Computed values

## hexagonal In9Ga3SbSe11 (space group P-62m), middle dopant–dopant configuration
HSE06+D3(BJ) results
computed widest gap near the Fermi level: 0.339 eV
computed gap between filled and empty levels: 0.339 eV

## Au4Si (space group C2221), (001) surface, 11.7 Å film
HSE06 results
remark: doubtful: it includes the strain energy of another functional's geometry
surface energy: 0.9 J/m2

## monoclinic ordered Sn0.2Ge0.8Se0.8Te0.2 (space group Cm), neutral interstitial Te (Te_i), pure-element reservoirs, 30-atom supercell
r²SCAN results
remark: doubtful: it includes the strain energy of another functional's geometry
defect formation energy: 2.7 eV

## cubic calcium fluoride (CaF2) (space group Fm-3m), Ca-site Pb (PbCa), on 1 of 16 sublattice sites
HSE06 results
computed widest gap near the Fermi level: 7.500 eV
computed gap between filled and empty levels: 7.500 eV
measured: undoped CaF2 (Fm-3m): band gap 12.0 eV (approximate value)

## Pb7S5SeTe (space group Imm2), neutral Se interstitial, 28-atom cell, from the pure elements
SCAN+rVV10 results
remark: doubtful: it includes the strain energy of another functional's geometry
defect formation energy: 0.9 eV

## orthorhombic MoMnCo6 (space group Amm2)
r²SCAN results
remark: doubtful
spin polarisation near the Fermi level: -28.69 %
largest spin moment on one atom: 3.384 μB

## SrMgHfPt2 (space group I-4m2)
PBEsol results
remark: without LO-TO splitting
top optical phonon: 297 cm-1

## (11-20) trigonal Co2AgAl surface (space group P3m1), 8.1 Å thick film
r²SCAN results
work function: 4.3 eV